Formula; Symmetry; Case; measured; Functional; Remark; Result
Au₂MgBa; R3̄m; -; -; DFT-r2SCAN; -; "d_NN(Mg–Au) 2.79 Å; d_NN(Ba–Au) 3.40 Å"
Sn₃Rb₄Cl₁₀; I4/mmm; -; -; r²SCAN+rVV10 shifted to the HSE06 gap; -; "refractive index at 589 nm (E ⊥ c) 2.36; refractive index along the c axis at 589 nm 2.25"
FrRbO2; C2/c; -; -; r²SCAN+rVV10; -; atomic volume 24.6 A^3/atom
Rh₂CoHf; P4/mmm; -; -; DFT-r2SCAN; -; "local magnetic moment on Hf -0.10 μ_B; local magnetic moment on Co 2.09 μ_B; local magnetic moment on Rh 0.32 μ_B"
C₁₈H₁₇N₃OS; P1̄; -; -; r²SCAN+rVV10; -; average electron effective mass 3.30 m_0
RuIrCu; P4/nmm; 99Ru Mössbauer spectrum; -; DFT-r2SCAN; -; "Ru isomer shift relative to Ru metal -0.04 mm/s; e²qQ for Ru -0.17 mm/s; V_zz(Ru) -2.18 ×10²¹ V/m²; asymmetry parameter of the electric field gradient at Ru 0.00"
LuTmS₂Br₂; Pmm2; -; -; DFT-HSE06; 4f levels left out; theoretical minimum direct band gap 3.80 eV
FeAg₂SbO₆; P2₁/c; -; -; r²SCAN+U; -; average electron effective mass 5.50 m_0
Ca2AuZn2; C2/m; -; -; DFT-r2SCAN; -; "unscreened intraband plasma energy 3.81 eV; smallest principal value of unscreened ħω_p 2.76 eV; energy of the lowest plasmon mode 11.13 eV; plasmonic figure of merit −ε′/ε″ at 633 nm 0.92; α_s (opaque sample) 30 %; light transmittance τ_v of a 10 nm layer 38 %"
Y₆C₂AsS₃; C2/m; -; -; DFT-r2SCAN; -; "elastic stiffness constant C44 92.0 GPa; elastic stiffness constant C55 67.2 GPa; elastic stiffness constant C66 61.9 GPa; elastic stiffness constant C15 12.1 GPa; elastic stiffness constant C25 -5.2 GPa; elastic stiffness constant C35 -2.1 GPa"
Ca2Rh; Fm-3m; -; -; DFT-r2SCAN; -; "absorption cross section per particle volume (C_abs/V) for a small sphere immersed in water, 400 to 700 nm 25 μm²/μm³; absorption cross section per particle volume (C_abs/V) for a small sphere immersed in water, 700 to 1350 nm 4.4 μm²/μm³"
Pd₃Y₂Ge₂; C2/m; -; -; DFT-r2SCAN; -; elastic stiffness constant C46 1.0 GPa
CuEu; Pm3̄m; -; -; DFT-r2SCAN; -; "absorption cross section per particle volume (C_abs/V) for a small sphere immersed in water, 400 to 700 nm 22 μm²/μm³; absorption cross section per particle volume (C_abs/V) for a small sphere immersed in water, 700 to 1350 nm 12 μm²/μm³"
CrNb₅Ta₂; Pbam; -; -; DFT-r2SCAN; -; theoretical band gap E_g 0.00 eV
Tl₂PbCuN₆O₁₂; Fmmm; -; -; DFT-r2SCAN; -; magnetisation μ_0M 0.038 T
BaLiAs₂; Pnma; -; -; r²SCAN+rVV10; -; "d_NN(Li–As) 2.53 Å; closest As–As contact distance 2.62 Å; d_NN(Ba–As) 3.26 Å"
C₆H₆MnO₆S; Pnma; -; -; r²SCAN+rVV10 shifted to the HSE06 gap; -; "direct absorption edge (α = 1 μm⁻¹) 3.07 eV; theoretical blueshift of the absorption onset from the bandgap 0.03 eV; direct absorption edge (α = 10 μm⁻¹) 3.30 eV; α_direct at λ = 589 nm 0.00 per μm; photovoltaic efficiency limit of a 0.5 μm film from direct optical transitions 3.7 %"
YAsO₃; R3m; -; -; r²SCAN + SOC; -; "energy separation of the spin-split valence bands 11 meV; CB spin splitting 0.00 meV; SOC-induced spin-splitting parameter α (conduction band) 0.07 eV Å"
Ag₃SF; R3; -; -; DFT-r2SCAN; -; "d_NN(Ag–F) 2.31 Å; d_NN(Ag–S) 2.47 Å"
SrLaPd; Cmcm; -; -; r²SCAN+rVV10; -; "elastic stiffness constant C11 62.5 GPa; elastic stiffness constant C12 15.8 GPa; elastic stiffness constant C13 32.1 GPa; elastic stiffness constant C22 34.7 GPa; elastic stiffness constant C23 23.8 GPa; elastic stiffness constant C33 43.8 GPa"
Al₂YLa₂; Immm; -; -; DFT-r2SCAN; -; enthalpy of formation -0.35 eV/atom
Ta₂TiSi₂; P4/mbm; -; -; DFT-r2SCAN; -; "bare plasma frequency ω_pl 2.62 eV; root-mean-square Fermi velocity 4.12 ×10⁵ m/s; resistivity–mean free path product (ρλ) 31.4 ×10⁻¹⁶ Ω m²; lowest free-carrier plasma energy 2.42 eV; largest principal value of ω_p 2.99 eV; figure of merit ρλ along the optimal transport axis 24.3 ×10⁻¹⁶ Ω m²"
AuSc₂Se; Cmcm; -; -; DFT-r2SCAN; -; atomic volume 20.5 A^3/atom
Y4Ni2SnGe4; C2/m; -; -; DFT-r2SCAN; -; "V_zz(Ni) -2.08 ×10²¹ V/m²; asymmetry parameter of the electric field gradient at Ni 0.67; absolute value of eQV_zz/h at the nickel nucleus 8.16 MHz; highest pure quadrupole resonance frequency of nickel 4.37 MHz; V_zz(Sn) -19.4 ×10²¹ V/m²; asymmetry parameter of the electric field gradient at Sn 0.27"
CaAg7Zn5; Imm2; -; -; DFT-r2SCAN; -; enthalpy of formation -0.15 eV/atom
Rh₂PdMnS₈; P2/m; -; -; DFT-HSE06; -; theoretical band gap E_g 0.00 eV
Pd₂AgTe₃; P3̄m1; -; -; DFT-r2SCAN; -; atomic volume 24.3 A^3/atom
La₆AsP₃Se₂; C2/m; -; -; r²SCAN+rVV10; -; "elastic stiffness constant C44 75.4 GPa; elastic stiffness constant C55 38.1 GPa; elastic stiffness constant C66 33.2 GPa; elastic stiffness constant C15 19.5 GPa; elastic stiffness constant C25 -10.6 GPa; elastic stiffness constant C35 -8.4 GPa"
AgZn2InS4; I-42m; -; Ag0.5In0.5ZnS2 (alloy): optical gap = 1.95 eV (solid solution of ZnS and AgInS2); DFT-HSE06; -; "theoretical minimum direct band gap 2.18 eV; theoretical band gap including spin-orbit coupling 2.17 eV"
PdLa₅Se₄; I4/mmm; -; -; r²SCAN+rVV10; -; "CIE 1976 lightness 59; redness (a*) -4; b* (CIELAB color) 5; CIELAB chroma 6"
InPt₃O₆; Cmmm; -; -; DFT-r2SCAN; -; "interband imaginary permittivity ε″ at 0.5 eV 1.6; interband imaginary permittivity ε″ at 0.75 eV 0.45; interband imaginary permittivity ε″ at 1 eV 0.88; interband imaginary permittivity ε″ at 1.25 eV 1.0; interband imaginary permittivity ε″ at 1.5 eV 1.9; interband imaginary permittivity ε″ at 2 eV 5.2"
YMnB; P4/nmm; -; -; r²SCAN+rVV10; -; "unscreened intraband plasma energy 3.59 eV; smallest principal value of unscreened ħω_p 3.33 eV; energy of the lowest plasmon mode 14.17 eV; α_s (opaque sample) 50 %; light transmittance τ_v of a 10 nm layer 38 %; width of the hyperbolic region 0.00 eV"